Crystal	Case	Method	Remark	Interatomic potential energy U(r) at r = 1.2 Å [eV]	Interatomic potential energy U(r) at r = 1.3 Å [eV]	Interatomic potential energy U(r) at r = 1.4 Å [eV]	Interatomic potential energy U(r) at r = 1.5 Å [eV]	Interatomic potential energy U(r) at r = 1.6 Å [eV]	Interatomic potential energy U(r) at r = 1.8 Å [eV]
pair of neutral Ar and Cs atoms in vacuum	lowest electronic state found, relative to the separate atoms	scalar-relativistic ωB97M-V	not checked against measurements	96.42	68.76	50.17	36.74	27.18	14.96